First-principles data

- ordered Cs₀.₅Rb₀.₅CdSb₀.₅As₀.₅ [Imm2, No. 44]: r2SCAN VRH shear modulus G 11.11 GPa, isotropic Young's modulus in the Voigt–Reuss–Hill (VRH) scheme 28.09 GPa, energy relative to the composition-weighted average of CsRbCd₂Sb₂ and CsRbCd₂As₂ in their P4mm forms 10.24 meV atom⁻¹, polycrystalline Poisson's ratio ν (Hill average) 0.264, longitudinal sound velocity vl (polycrystalline) 2.567 km s⁻¹, shear sound speed (polycrystalline) 1.454 km s⁻¹
- AlAgLa₄ [P4/mmm, No. 123]: MACE-MPA-0 (machine-learned potential) VRH shear modulus G 12.28 GPa, isotropic Young's modulus in the Voigt–Reuss–Hill (VRH) scheme 32.99 GPa, elastic constant C11 46.86 GPa, elastic constant C12 31.15 GPa, elastic constant C13 30.66 GPa, elastic constant C33 38.73 GPa
- ordered YSe₁.₅S₀.₅ [P1, No. 1]: SevenNet-0+D3(BJ) (machine-learned potential) VRH shear modulus G 18.68 GPa, isotropic Young's modulus in the Voigt–Reuss–Hill (VRH) scheme 50.93 GPa, energy relative to the composition-weighted average of YS₂ and YSe₂ in their C2/m forms 13.95 meV atom⁻¹, polycrystalline Poisson's ratio ν (Hill average) 0.363, longitudinal sound velocity vl (polycrystalline) 4.201 km s⁻¹, shear sound speed (polycrystalline) 1.949 km s⁻¹
- Al₂Ni₂Co [R-3m, No. 166]: EAM (force field) VRH shear modulus G 58.67 GPa, isotropic Young's modulus in the Voigt–Reuss–Hill (VRH) scheme 156.4 GPa, elastic constant C11 212.4 GPa, elastic constant C12 105.4 GPa, elastic constant C13 112.1 GPa, elastic constant C33 360.4 GPa
- ordered HgSe₀.₄Te₀.₆ [Imm2, No. 44]: MACE-MPA-0 (machine-learned potential) VRH shear modulus G 13.96 GPa, isotropic Young's modulus in the Voigt–Reuss–Hill (VRH) scheme 37.24 GPa, highest Γ-point phonon frequency of the simulation cell 143.8 cm^-1, polycrystalline Poisson's ratio ν (Hill average) 0.334, longitudinal sound velocity vl (polycrystalline) 2.753 km s⁻¹, shear sound speed (polycrystalline) 1.374 km s⁻¹
- ordered Sr₀.₅Ca₁.₅Ge [Pmc2₁, No. 26]: PET-OMat-S+D3(BJ) (machine-learned potential) VRH shear modulus G 22.59 GPa, isotropic Young's modulus in the Voigt–Reuss–Hill (VRH) scheme 56.17 GPa, polycrystalline Poisson's ratio ν (Hill average) 0.243, longitudinal sound velocity vl (polycrystalline) 4.390 km s⁻¹, shear sound speed (polycrystalline) 2.557 km s⁻¹, Debye temperature derived from elastic moduli 277.2 K
- Mo₄W₄Ta [I4/mmm, No. 139]: PET-OMat-S (machine-learned potential) VRH shear modulus G 124.3 GPa, isotropic Young's modulus in the Voigt–Reuss–Hill (VRH) scheme 322.5 GPa, elastic constant C11 457.2 GPa, elastic constant C12 170.8 GPa, elastic constant C13 169.3 GPa, elastic constant C33 459.0 GPa
- BiMg₈ [I4/mmm, No. 139]: PET-OMat-S (machine-learned potential) VRH shear modulus G 15.98 GPa, isotropic Young's modulus in the Voigt–Reuss–Hill (VRH) scheme 42.29 GPa, elastic constant C11 63.64 GPa, elastic constant C12 29.94 GPa, elastic constant C13 28.30 GPa, elastic constant C33 59.18 GPa
- Y₆AsBi₃Sb₂ [C2, No. 5]: SevenNet-l3i5 (machine-learned potential) VRH shear modulus G 25.61 GPa, isotropic Young's modulus in the Voigt–Reuss–Hill (VRH) scheme 66.76 GPa, highest Γ-point phonon frequency of the simulation cell 155.8 cm^-1, energy relative to the composition-weighted average of Y₆AsSb₅ and Y₆AsBi₅ in their C2/m forms 0.714 meV atom⁻¹, polycrystalline Poisson's ratio ν (Hill average) 0.303, longitudinal sound velocity vl (polycrystalline) 3.652 km s⁻¹
- LaPdSi [P63/mmc]: PET-OMat-S (machine-learned potential) VRH shear modulus G 22.70 GPa, isotropic Young's modulus in the Voigt–Reuss–Hill (VRH) scheme 62.54 GPa, elastic constant C11 136.2 GPa, elastic constant C12 98.69 GPa, elastic constant C13 53.25 GPa, elastic constant C33 106.1 GPa
- Ga₅Hf₂ [P4/mbm, No. 127]: MACE-MPA-0 (machine-learned potential) VRH shear modulus G 42.43 GPa, isotropic Young's modulus in the Voigt–Reuss–Hill (VRH) scheme 107.0 GPa, elastic constant C11 123.7 GPa, elastic constant C12 39.79 GPa, elastic constant C13 57.36 GPa, elastic constant C33 116.7 GPa
- Ni₃Cs₂S₄ [Fmmm, No. 69]: SevenNet-0+D3(BJ) (machine-learned potential) VRH shear modulus G 7.50 GPa, isotropic Young's modulus in the Voigt–Reuss–Hill (VRH) scheme 20.50 GPa, polycrystalline Poisson's ratio ν (Hill average) 0.366, longitudinal sound velocity vl (polycrystalline) 2.799 km s⁻¹, shear sound speed (polycrystalline) 1.285 km s⁻¹, Debye temperature derived from elastic moduli 151.3 K
- Tl₃Cs₂Br₅ [C2/m, No. 12]: PET-MAD-S 1.6+D3(BJ) (machine-learned potential) VRH shear modulus G 3.89 GPa, isotropic Young's modulus in the Voigt–Reuss–Hill (VRH) scheme 10.73 GPa, highest Γ-point phonon frequency of the simulation cell 101.6 cm^-1, polycrystalline Poisson's ratio ν (Hill average) 0.378, longitudinal sound velocity vl (polycrystalline) 1.953 km s⁻¹, shear sound speed (polycrystalline) 0.864 km s⁻¹
- MnFeCoNi [P3m1]: MEAM (force field) VRH shear modulus G 63.86 GPa, isotropic Young's modulus in the Voigt–Reuss–Hill (VRH) scheme 171.3 GPa, elastic constant C11 274.1 GPa, elastic constant C12 141.6 GPa, elastic constant C13 123.5 GPa, elastic constant C33 298.3 GPa; vs expt.: MnFeCoNi (Fm-3m): shear modulus = 77 GPa (polycrystal)
- Cu₇Co [P2₁/m, No. 11]: MACE-MPA-0 (machine-learned potential) VRH shear modulus G 51.64 GPa, isotropic Young's modulus in the Voigt–Reuss–Hill (VRH) scheme 137.6 GPa, polycrystalline Poisson's ratio ν (Hill average) 0.332, longitudinal sound velocity vl (polycrystalline) 4.832 km s⁻¹, shear sound speed (polycrystalline) 2.423 km s⁻¹, Debye temperature derived from elastic moduli 354.5 K
- PtSr₂I [P2₁/m, No. 11]: MACE-MPA-0 (machine-learned potential) VRH shear modulus G 12.57 GPa, isotropic Young's modulus in the Voigt–Reuss–Hill (VRH) scheme 32.61 GPa, polycrystalline Poisson's ratio ν (Hill average) 0.297, longitudinal sound velocity vl (polycrystalline) 2.665 km s⁻¹, shear sound speed (polycrystalline) 1.432 km s⁻¹, Debye temperature derived from elastic moduli 147.4 K